First-principles data

| compound | system | theory | remark | result |
|---|---|---|---|---|
| β-Si3N4(10-10) with NH2 at 4.5 × 10¹⁴ cm⁻² and NH at 4.5 × 10¹⁴ cm⁻² | reaction N-H* + WF6 → N-WF5* + HF (first ligand exchange), A_cell = 1.32 nm² | transition-state theory on HSE06-D3(BJ)//r2SCAN+rVV10 | r2SCAN+rVV10 missed its lab check on barriers; other bonds change too | common logarithm of the rate coefficient in s⁻¹ for reaction from the adsorbed state at T = 400 °C 7.3 |
| (10-10)-oriented AlN surface, otherwise free of adsorbates | reaction B(C2H5)3(g) + NH2* → NH(B(C2H5)2)* + C2H6(g) (exchange with a surface group; the two bonds swap partners) at a surface Al atom, hydrogen attached to an adjacent nitrogen atom, in-plane cell area 1.23 nm² | transition-state theory on HSE06-D3(BJ)//r2SCAN+rVV10 | not checked against measurements | common logarithm of the rate coefficient in s⁻¹ for reaction from the adsorbed state at T = 1100 °C 6.9; common logarithm of the rate coefficient in s⁻¹ for reaction from the adsorbed state at T = 1350 °C 8.0; common logarithm of the rate coefficient in s⁻¹ for reaction from the adsorbed state at T = 1600 °C 8.8 |
| otherwise clean Ge(001)-2×1 | reaction SnH3* → SnH2* + H* (decomposition of an adsorbed fragment; the group's H moves to a surface Ge atom that is bonded to its site, and its Sn atom bonds to a surface Ge atom that is bonded to its site) at neighbouring atoms of two dimers in one row (Ge-SnH3 and Ge-H), 2.56 nm² cell | transition-state theory on RPBE//r2SCAN+rVV10 | r2SCAN+rVV10 missed its lab check on barriers; a state with two lone dangling bonds may have a lower, spin-polarized form; this method's largest rise lies between other states | decadic logarithm of the kinetic constant for passing over the barrier, k in s⁻¹, at 300 °C 10.3; decadic logarithm of the kinetic constant for passing over the barrier, k in s⁻¹, at 400 °C 10.6; decadic logarithm of the kinetic constant for passing over the barrier, k in s⁻¹, at 500 °C 10.8 |
| Si(110) (rest of the surface covered with H) | reaction Ge2H5* + H* → GeH2* + GeH4(g) (elimination from an adsorbed fragment; the group's GeH3 leaves with the other site's H, and its Ge atom bonds to that site) at two bonded surface atoms (Ge-Ge2H5 and Ge-H), A_cell = 1.25 nm² | transition-state theory on rev-vdW-DF2//r2SCAN+rVV10 | not checked against measurements; the saddle may be that of another motion; this method's largest rise lies between other states | barrier-crossing rate constant at 400 °C expressed as log10(k/s⁻¹) 0.2; barrier-crossing rate constant at 600 °C expressed as log10(k/s⁻¹) 3.5; barrier-crossing rate constant at 800 °C expressed as log10(k/s⁻¹) 5.6; barrier-crossing rate constant at 1000 °C expressed as log10(k/s⁻¹) 7.0 |
| 2×1-reconstructed Si(001) with rebonded SB steps and no spectator adsorbates | reaction SiCl3* → SiCl2* + Cl* (decomposition of an adsorbed fragment; the group's Cl moves to a surface Si atom that is two bonds from its site, and its Si atom bonds to a surface Si atom that is bonded to its site) at two neighbouring rebonded atoms at a step's foot (Si-SiCl3 and Si-Cl), in-plane supercell area 4.73 nm² | transition-state theory on HSE06-D3(BJ)//r2SCAN+rVV10 | r2SCAN+rVV10 missed its lab check on barriers; a bare dimer is flat rather than buckled in some state; its electronic state is in doubt; the steps were kept buckled, though a level form with spins is lower in some methods | decadic logarithm of the kinetic constant for passing over the barrier, k in s⁻¹, at 400 °C 7.0; decadic logarithm of the kinetic constant for passing over the barrier, k in s⁻¹, at 600 °C 8.4; decadic logarithm of the kinetic constant for passing over the barrier, k in s⁻¹, at 800 °C 9.3; decadic logarithm of the kinetic constant for passing over the barrier, k in s⁻¹, at 1000 °C 9.9 |
| hydroxylated α-Al2O3(0001) surface bearing 15.3 bridging OH per nm² | reaction O-Ta(NMe2)4* + H2O → O-Ta(NMe2)3(OH)* + HNMe2 (co-reactant's ligand exchange; following O-H* + Ta(NMe2)5 → O-Ta(NMe2)4* + HNMe2; the grafted Ta is bonded to one O of the surface), A_cell = 1.37 nm² | transition-state theory on rev-vdW-DF2//r2SCAN+rVV10 | r2SCAN+rVV10 missed its lab check on barriers; a higher saddle may lie on the way | common logarithm of the rate coefficient in s⁻¹ for reaction from the adsorbed state at T = 300 °C 6.3; common logarithm of the rate coefficient in s⁻¹ for reaction from the adsorbed state at T = 400 °C 7.1 |
| hydroxylated hexagonal La2O3(0001) at a coverage of 10.0 OH per nm² | reaction O-H* + O-AlMeCl* → (O)2AlCl* + CH4 (later ligand exchange; following O-H* + AlMe2Cl → O-AlMeCl* + CH4; the grafted Al is bonded to one O and one OH of the surface), in-plane supercell area 1.20 nm² | transition-state theory on ωB97M-V//r2SCAN+rVV10 | r2SCAN+rVV10 missed its lab check on barriers | decadic logarithm of the kinetic constant for passing over the barrier, k in s⁻¹, at 100 °C -14.3; decadic logarithm of the kinetic constant for passing over the barrier, k in s⁻¹, at 200 °C -8.5; decadic logarithm of the kinetic constant for passing over the barrier, k in s⁻¹, at 300 °C -4.8; decadic logarithm of the kinetic constant for passing over the barrier, k in s⁻¹, at 400 °C -2.1 |
| amorphous Si2N2O with 1.7 NH2, 3.4 OH and 3.4 NH per nm² | etch step (*N)(*O)2Si(NH2) + HF(g) + NH3(g) → (*O)2SiF(NH2) + *NH + NH3(g) (HF breaking the Si-N back bond, with NH3 as the proton's relay), at the Si that starts bonded to O at 1.63, O at 1.64, N at 1.71 and N at 1.72 Å, whose 1.72 Å bond breaks, 1.18 nm² cell | transition-state theory on rev-vdW-DF2//r2SCAN+rVV10 | r2SCAN+rVV10 missed its lab check on barriers; a higher saddle may lie on the way; a proton is already shared or passed in the adsorbed state; its edge-sharing tetrahedra may be unusually reactive; one patch of a glass that a learned potential made; one site of one small amorphous model; other bonds change too; the surface is metastable, as it has a lower form | common logarithm of the rate coefficient in s⁻¹ for crossing the barrier from the adsorbed state at 25 °C -8.3; common logarithm of the rate coefficient in s⁻¹ for crossing the barrier from the adsorbed state at 250 °C 1.1; common logarithm of the rate coefficient in s⁻¹ for crossing the barrier from the adsorbed state at 600 °C 6.2 |
| clean In2O3(111), bixbyite (D5_3) structure | ligand transfer O* + SiF4 → O-SiF3* + F*, which hands F to a top In atom (originally bonded to 5 O), 1.78 nm² slab cell | transition-state theory on HSE06-D3(BJ)//r2SCAN+rVV10 | not checked against measurements; a higher saddle may lie on the way; the ligand ends on another atom; the saddle covers only a later part of the step | log10 of the unimolecular rate constant in s⁻¹ at 150 °C, adsorbed state to transition state 6.6; log10 of the unimolecular rate constant in s⁻¹ at 250 °C, adsorbed state to transition state 7.9; log10 of the unimolecular rate constant in s⁻¹ at 350 °C, adsorbed state to transition state 8.8 |
| bare Co(0001) surface | reaction TiCl3* → TiCl2* + Cl* (further dissociation; following TiCl4 → TiCl3* + Cl*; the grafted Ti is bonded to seven Co of the surface), in-plane supercell area 0.84 nm² | transition-state theory on r2SCAN+rVV10 | not checked against measurements | decadic logarithm of the kinetic constant for passing over the barrier, k in s⁻¹, at 100 °C 6.0; decadic logarithm of the kinetic constant for passing over the barrier, k in s⁻¹, at 200 °C 7.4; decadic logarithm of the kinetic constant for passing over the barrier, k in s⁻¹, at 300 °C 8.3; decadic logarithm of the kinetic constant for passing over the barrier, k in s⁻¹, at 400 °C 9.0 |
| bare Cu2O(111) | reaction TiCl4 → TiCl3* + Cl* (dissociative adsorption), 1.24 nm² cell | transition-state theory on r2SCAN+rVV10 | this method missed its lab check on barriers; other bonds change too | common logarithm of the rate coefficient in s⁻¹ for reaction from the adsorbed state at T = 100 °C 8.8; common logarithm of the rate coefficient in s⁻¹ for reaction from the adsorbed state at T = 200 °C 9.7; common logarithm of the rate coefficient in s⁻¹ for reaction from the adsorbed state at T = 300 °C 10.4; common logarithm of the rate coefficient in s⁻¹ for reaction from the adsorbed state at T = 400 °C 10.8 |
| unpassivated TiN(100) surface | reaction AlCl3 → AlCl2* + Cl* (dissociative adsorption), in-plane supercell area 1.16 nm² | transition-state theory on r2SCAN+rVV10 | this method missed its lab check on barriers; its electronic state is in doubt | log10 of the rate coefficient in s⁻¹ for crossing the barrier out of the adsorbed state at 100 °C -3.4; log10 of the rate coefficient in s⁻¹ for crossing the barrier out of the adsorbed state at 200 °C 0.0; log10 of the rate coefficient in s⁻¹ for crossing the barrier out of the adsorbed state at 300 °C 2.2; log10 of the rate coefficient in s⁻¹ for crossing the barrier out of the adsorbed state at 400 °C 3.7 |
| OH-terminated anatase TiO2(001) with 4.7 terminal OH groups per nm² | reaction O-H* + O-TiI3* → (O)2TiI2* + HI (later ligand exchange; following O-H* + TiI4 → O-TiI3* + HI; the grafted Ti is bonded to one O and one OH of the surface), in-plane supercell area 1.28 nm² | transition-state theory on r2SCAN+rVV10 | this method missed its lab check on barriers | decadic logarithm of the kinetic constant for passing over the barrier, k in s⁻¹, at 100 °C 7.9; decadic logarithm of the kinetic constant for passing over the barrier, k in s⁻¹, at 200 °C 8.8; decadic logarithm of the kinetic constant for passing over the barrier, k in s⁻¹, at 300 °C 9.3; decadic logarithm of the kinetic constant for passing over the barrier, k in s⁻¹, at 400 °C 9.8 |
| otherwise H-terminated diamond(111) | reaction CH3* + H* → CH4(g) (recombinative desorption) at two neighbouring top atoms (C-CH3 and C-H), A_cell = 0.88 nm² | transition-state theory on rev-vdW-DF2//r2SCAN+rVV10 | r2SCAN+rVV10 missed its lab check on barriers; a spin crossing wasn't calculated | barrier-crossing rate constant at 700 °C expressed as log10(k/s⁻¹) -2.6; barrier-crossing rate constant at 900 °C expressed as log10(k/s⁻¹) 0.6; barrier-crossing rate constant at 1100 °C expressed as log10(k/s⁻¹) 2.9 |
| α-cristobalite SiO2(101) with 4.9 single silanols per nm² | reaction O-AlMe(OiPr)* + NH2 → O-Al(OiPr)(CH2)* + NH3 (hydrogen abstraction by a radical; following O-H* + AlMe2(OiPr) → O-AlMe(OiPr)* + CH4; the grafted Al is bonded to one O and one OH of the surface), 1.63 nm² cell | transition-state theory on RPBE//r2SCAN+rVV10 | not checked against measurements; a higher saddle may lie on the way; a lower path may exist; depends by tenths of an eV on whether the radical is hydrogen-bonded; depends on whether the radical takes a hydrogen bond | common logarithm of the rate coefficient in s⁻¹ for reaction from the adsorbed state at T = 300 °C 9.9; common logarithm of the rate coefficient in s⁻¹ for reaction from the adsorbed state at T = 400 °C 10.5 |
| otherwise clean (110)-oriented GaAs surface | reaction H* + H* → H2(g) (recombinative desorption) at two bonded surface atoms (Ga-H and Bi-H), in-plane supercell area 1.35 nm² | transition-state theory on ωB97M-V//r2SCAN+rVV10 | r2SCAN+rVV10 missed its lab check on barriers | decadic logarithm of the kinetic constant for passing over the barrier, k in s⁻¹, at 400 °C 6.0; decadic logarithm of the kinetic constant for passing over the barrier, k in s⁻¹, at 550 °C 7.3; decadic logarithm of the kinetic constant for passing over the barrier, k in s⁻¹, at 700 °C 8.1 |
| otherwise clean GaN(10-10) containing one Mg in the nearest equivalent top site not bonded to the site | reaction CH3* + H* → CH4(g) (recombinative desorption) at two bonded surface atoms (Ga-CH3 and N-H), in-plane supercell area 1.32 nm² | transition-state theory on rev-vdW-DF2//r2SCAN+rVV10 | r2SCAN+rVV10 missed its lab check on barriers | decadic logarithm of the kinetic constant for passing over the barrier, k in s⁻¹, at 700 °C 2.2; decadic logarithm of the kinetic constant for passing over the barrier, k in s⁻¹, at 900 °C 4.1; decadic logarithm of the kinetic constant for passing over the barrier, k in s⁻¹, at 1100 °C 5.5 |
| hydroxylated monoclinic HfO2(001), with 7.6 bridging OH per nm² | reaction O-H* + O-Ta(NtBu)(NEt2)2* → (O)2Ta(NtBu)(NEt2)* + HNEt2 (later ligand exchange; following O-H* + Ta(NtBu)(NEt2)3 → O-Ta(NtBu)(NEt2)2* + HNEt2; the grafted Ta is bonded to two O and one OH of the surface), 1.06 nm² cell | transition-state theory on r2SCAN+rVV10 | this method missed its lab check on barriers; the products lie above the transition state | barrier-crossing rate constant at 100 °C expressed as log10(k/s⁻¹) -1.7; barrier-crossing rate constant at 200 °C expressed as log10(k/s⁻¹) 1.4; barrier-crossing rate constant at 300 °C expressed as log10(k/s⁻¹) 3.4; barrier-crossing rate constant at 400 °C expressed as log10(k/s⁻¹) 4.8 |
| clean InN(11-20) surface | reaction AlCl3(g) → AlCl2* + Cl* (dissociative adsorption; AlCl2 goes to the In atom and Cl to the N atom) at two bonded surface atoms (bare In and bare N), in-plane supercell area 1.40 nm² | transition-state theory on r2SCAN+rVV10 | this method missed its lab check on barriers; a lower path may exist | log10 of the rate coefficient in s⁻¹ for crossing the barrier out of the adsorbed state at 400 °C -11.1; log10 of the rate coefficient in s⁻¹ for crossing the barrier out of the adsorbed state at 550 °C -6.4; log10 of the rate coefficient in s⁻¹ for crossing the barrier out of the adsorbed state at 700 °C -3.2 |
| bare W(110) surface | reaction F* + H* → HF (ligand's removal by adsorbed hydrogen; following HF → F* + H*), in-plane supercell area 1.13 nm² | transition-state theory on RPBE//r2SCAN+rVV10 | not checked against measurements | decadic logarithm of the kinetic constant for passing over the barrier, k in s⁻¹, at 100 °C -7.1; decadic logarithm of the kinetic constant for passing over the barrier, k in s⁻¹, at 200 °C -2.8; decadic logarithm of the kinetic constant for passing over the barrier, k in s⁻¹, at 300 °C 0.1; decadic logarithm of the kinetic constant for passing over the barrier, k in s⁻¹, at 400 °C 2.1 |
| otherwise clean (110)-oriented InP surface | reaction AsHC(CH3)3* → AsH* + H* + CH2C(CH3)2(g) (β-hydride elimination; the group's β H atom goes to a surface P atom that is bonded to its site) at two bonded surface atoms (In-AsHC(CH3)3 and P-H), in-plane supercell area 1.47 nm² | transition-state theory on r2SCAN+rVV10 | not checked against measurements; a lower path may exist | decadic logarithm of the kinetic constant for passing over the barrier, k in s⁻¹, at 400 °C -4.2; decadic logarithm of the kinetic constant for passing over the barrier, k in s⁻¹, at 550 °C -0.7; decadic logarithm of the kinetic constant for passing over the barrier, k in s⁻¹, at 700 °C 1.7 |
| bare Re(0001) surface | reaction Ti(NMe2)4 → Ti(NMe2)3* + NMe2* (dissociative adsorption), in-plane supercell area 1.05 nm² | transition-state theory on rev-vdW-DF2//r2SCAN+rVV10 | r2SCAN+rVV10 missed its lab check on barriers | log10 of the rate coefficient in s⁻¹ for crossing the barrier out of the adsorbed state at 100 °C 2.8; log10 of the rate coefficient in s⁻¹ for crossing the barrier out of the adsorbed state at 200 °C 5.0; log10 of the rate coefficient in s⁻¹ for crossing the barrier out of the adsorbed state at 300 °C 6.4; log10 of the rate coefficient in s⁻¹ for crossing the barrier out of the adsorbed state at 400 °C 7.4 |
| otherwise H-covered Ge(110) | reaction F* + H* → HF(g) (recombinative desorption) at two top atoms that face each other across a trough (Ge-F and Sn-H), 1.36 nm² cell | transition-state theory on rev-vdW-DF2//r2SCAN+rVV10 | r2SCAN+rVV10 missed its lab check on barriers; the products lie above the transition state | decadic logarithm of the kinetic constant for passing over the barrier, k in s⁻¹, at 300 °C 5.0; decadic logarithm of the kinetic constant for passing over the barrier, k in s⁻¹, at 400 °C 6.2; decadic logarithm of the kinetic constant for passing over the barrier, k in s⁻¹, at 500 °C 7.0 |
| hydroxylated monoclinic ZrO2 (-111) with a bridging OH density of 4.5 nm⁻² | reaction O-H* + Zr(NEt2)4 → O-Zr(NEt2)3* + HNEt2 (first ligand exchange), A_cell = 1.33 nm² | transition-state theory on rev-vdW-DF2//r2SCAN+rVV10 | r2SCAN+rVV10 missed its lab check on barriers; a barrierless path may exist | common logarithm of the rate coefficient in s⁻¹ for reaction from the adsorbed state at T = 100 °C 11.5; common logarithm of the rate coefficient in s⁻¹ for reaction from the adsorbed state at T = 200 °C 11.7; common logarithm of the rate coefficient in s⁻¹ for reaction from the adsorbed state at T = 300 °C 11.9; common logarithm of the rate coefficient in s⁻¹ for reaction from the adsorbed state at T = 400 °C 12.0 |
| bare GaAs(110) | reaction SiH3(NiPr2) → SiH3* + NiPr2* (dissociative adsorption), 1.35 nm² cell | transition-state theory on HSE06-D3(BJ)//r2SCAN+rVV10 | r2SCAN+rVV10 missed its lab check on barriers; a higher saddle may lie on the way | log10 of the rate coefficient in s⁻¹ for crossing the barrier out of the adsorbed state at 100 °C -4.9; log10 of the rate coefficient in s⁻¹ for crossing the barrier out of the adsorbed state at 200 °C -1.2; log10 of the rate coefficient in s⁻¹ for crossing the barrier out of the adsorbed state at 300 °C 1.2; log10 of the rate coefficient in s⁻¹ for crossing the barrier out of the adsorbed state at 400 °C 2.9 |
| hydroxylated wurtzite ZnO(0001) with 5.6 bridging OH/nm² | reaction O-H* + Ta(NMe2)5 → O-Ta(NMe2)4* + HNMe2 (first ligand exchange), in-plane supercell area 1.08 nm² | transition-state theory on rev-vdW-DF2//r2SCAN+rVV10 | r2SCAN+rVV10 missed its lab check on barriers; the polar slab has an unscreened field; the products lie above the transition state | log10 of the rate coefficient in s⁻¹ for crossing the barrier out of the adsorbed state at 100 °C 11.4; log10 of the rate coefficient in s⁻¹ for crossing the barrier out of the adsorbed state at 200 °C 11.7; log10 of the rate coefficient in s⁻¹ for crossing the barrier out of the adsorbed state at 300 °C 11.8; log10 of the rate coefficient in s⁻¹ for crossing the barrier out of the adsorbed state at 400 °C 11.9 |
| bare InAs(001)-β2(2×4) | reaction Zn(C2H5)2(g) → ZnC2H5* + C2H5* (dissociative adsorption) at the two atoms of one dimer (bare As and bare As), topmost dimer, cell area 2.96 nm² | transition-state theory on rev-vdW-DF2//r2SCAN+rVV10 | r2SCAN+rVV10 missed its lab check on barriers; a lower path may exist | log10 of the rate coefficient in s⁻¹ for crossing the barrier out of the adsorbed state at 400 °C 2.3; log10 of the rate coefficient in s⁻¹ for crossing the barrier out of the adsorbed state at 550 °C 4.2; log10 of the rate coefficient in s⁻¹ for crossing the barrier out of the adsorbed state at 700 °C 5.6 |
| otherwise clean GaP(110) | reaction AsH2* → AsH* + H* (decomposition of an adsorbed fragment; the group's H moves to a surface P atom that is three or more bonds from its site, and its As atom bonds to a surface P atom that is three or more bonds from its site) at two bonded surface atoms (Ga-AsH2 and P-H), 1.25 nm² cell | transition-state theory on r2SCAN+rVV10 | this method missed its lab check on barriers; the saddle may be that of another motion | barrier-crossing rate constant at 400 °C expressed as log10(k/s⁻¹) 1.9; barrier-crossing rate constant at 550 °C expressed as log10(k/s⁻¹) 3.9; barrier-crossing rate constant at 700 °C expressed as log10(k/s⁻¹) 5.3 |
| hydroxylated β-Ga2O3(010), with 5.8 terminal OH and 5.8 bridging OH per nm² | reaction O-GaEt2* + N2O → O-GaEt(OEt)* + N2 (oxidant's insertion; following O-H* + GaEt3 → O-GaEt2* + C2H6; the grafted Ga is bonded to one O and one OH of the surface), 1.37 nm² cell | transition-state theory on rev-vdW-DF2//r2SCAN+rVV10 | not checked against measurements | log10 of the rate coefficient in s⁻¹ for crossing the barrier out of the adsorbed state at 300 °C -3.0; log10 of the rate coefficient in s⁻¹ for crossing the barrier out of the adsorbed state at 400 °C -0.6 |